First-principles data

formula	symmetry	functional	remark	energy of mixing from Ba2Sb and Ba2P in the I4/mmm structure [meV/atom]
Ba₈PSb₃	Amm2	TM	doubtful: it includes the strain energy of another functional's geometry	14.92